tetragonal Ni₃Pt₂ (space group I4/mmm), (1 1 0) face, 5.7 Å thick by r²SCAN -> magnetic moment per atom 0.69 μB/atom
tetragonal NbZr₂Si₂ (space group P4/mbm) by r²SCAN -> average DOS within approximately ±0.2 eV of the Fermi level 0.398 states/eV per atom
orthorhombic AlFe₃ (space group Cmcm) by PET-OMat-S (machine-learned potential) -> mean atomic volume 12.1 Å^3/atom
cubic Rb₂PoBr₆ (space group Fm-3m), (1 1 1) face, 6.2 Å thick by HSE -> mean nearest-neighbour distance 2.942 Å, film thickness t from the outermost nuclear positions 3.166 Å, minimum atomic pair distance r_min 2.761 Å
monoclinic RhSbSe₄ (space group C2/m), 2D slab, 1 ML by r²SCAN -> conduction band minimum below the vacuum level 4.86 eV
monoclinic Sc₅Y₂N₇ (space group C2/m) by HSE -> minimum atomic pair distance r_min 2.185 Å
tetragonal MgGeAs₂ (space group I-42d), W_{Mg} defect, 1/10 substitution by HISS -> calculated maximum bandgap in the neighbourhood of the Fermi energy 1.063 eV, calculated electronic gap between occupied and empty levels 1.063 eV
tetragonal Ir₂Hf₂Ca (space group I4/mmm) by HSE (remark: doubtful: it includes the strain energy of another functional's geometry) -> enthalpy of formation -0.82 eV per atom
trigonal TiZr₂HfN₄ (space group P3m1), (11-20) face, 4.6 Å thick by MS1 -> work function 3.61 eV
orthorhombic Zn₄CdS₅ (space group Imm2), (1 0 0) face, 7.7 Å thick by HISS -> conduction band minimum below the vacuum level 3.30 eV
hexagonal CoMnGe (space group P6₃/mmc), (10-10) face, 13.9 Å thick by HSE (remark: doubtful: it includes the strain energy of another functional's geometry) -> specific surface energy 1.43 J/m2
W2N3 (space group Cm), neutral W interstitial, 30-atom cell by r2SCAN+SOC (remark: doubtful: the average over energy may be far from the value at the Fermi level itself, and can even change the other way) -> average DOS within approximately ±0.4 eV of the Fermi level 0.195 states/eV per atom
monoclinic BiPt₁₆Sb (space group C2/m) by GGA-PBEsol -> average DOS within approximately ±0.4 eV of the Fermi level 1.002 states/eV per atom, GH 49.82 GPa, polycrystalline Young's modulus (Hill) 140.0 GPa, highest Γ-point phonon frequency of the simulation cell 184.9 cm^-1, formation energy referenced to the I4/mmm phases of Pt₈Sb and Pt₈Bi 0.868 meV/atom, Poisson's ratio (Voigt–Reuss–Hill average) 0.405
Ti3CN2 (space group Cmcm), (001) surface, 8.5 Å film by HSE -> calculated band gap Eg 0.00 eV
CaLaPd4Ge2 (space group P-6m2), Al substituting for Ge, 1 in 8 by GGA-PBEsol -> average DOS within approximately ±0.4 eV of the Fermi level 0.566 states/eV per atom
tetragonal Sn₂Ca₆NF (space group I4/mmm), As_{Sn} defect, 1/6 substitution by GGA-PBEsol -> energy of substitution 0.10 eV